First-principles data

Si(OEt)4 adsorbed on bare rutile TiO2(110), molecular adsorption, coverage 0.87 nm⁻² by rev-vdW-DF2//r²SCAN+rVV10 (remark: not checked against measurements; depends on the slab's thickness; at best metastable, as a reacted form is lower in r2SCAN+rVV10) => adsorption energy (negative if bound) -1.80 eV
HCOOH adsorbed at the fluorinated (-111) face of monoclinic HfO2, 18.3 F per square nanometre, molecular adsorption, coverage 0.76 nm⁻² by r²SCAN+rVV10 (remark: not checked against measurements; the surface is metastable, as it has a lower form; a bond of the surface opens) => adsorption energy (negative if bound) -1.29 eV
2,2,6,6-tetramethyl-3,5-heptanedione (enol) adsorbed on α-cristobalite SiO2(101) with 4.9 single silanols per nm², molecular adsorption, coverage 0.61 nm⁻² by HSE06-D3//r²SCAN+rVV10 (remark: the same calculation in r2SCAN+rVV10 missed its lab check) => adsorption energy (negative if bound) -1.23 eV
N2H4 adsorbed on Mo(110) precovered with 1.7 (Cp) per nm², 1.75 nm² cell by optB88-vdW//rev-vdW-DF2 (remark: the same calculation in rev-vdW-DF2 missed its lab check on clean surfaces) => adsorption energy (negative if bound) -1.41 eV
MoOBr2 adsorbed on Si-terminated Mo5Si3(110) by rev-vdW-DF2 (remark: this method missed its lab check) => adsorption energy (negative if bound) -4.36 eV, formation energy (against Mo(s), HBr(g), H2O(g) and H2(g)) -3.43 eV
TiCl4 adsorbed on amorphous Al2O3 with 7.2 OH per nm², coverage 0.90 per nm², intact by RPA@PBEsol//r²SCAN+rVV10 (remark: not checked against measurements; one small patch, and a learned potential made the glass; the surface is metastable, as it has a lower form) => adsorption energy (negative if bound) -1.20 eV
Hf(NEtMe)4 adsorbed on bare Si(100), with buckled dimers (p(2×2)), molecular adsorption, coverage 0.42 nm⁻² by RPBE-D3//r²SCAN+rVV10 (remark: the same calculation in r2SCAN+rVV10 missed its lab check) => adsorption energy (negative if bound) -3.32 eV
CO adsorbed on Ru(0001) precovered with 5.9 O per nm², 1.02 nm² cell by r²SCAN+rVV10//rev-vdW-DF2 (remark: the same calculation in rev-vdW-DF2 missed its lab check on clean surfaces) => adsorption energy (negative if bound) -2.08 eV, change in adsorption energy from the clean surface (positive if weaker) 0.14 eV
SiCl4 adsorbed on Si-terminated Mo3Si(110) by rev-vdW-DF2 (remark: this method missed its lab check) => adsorption energy (negative if bound) -0.43 eV, formation energy (against HCl(g), SiH4(g) and H2(g)) -3.59 eV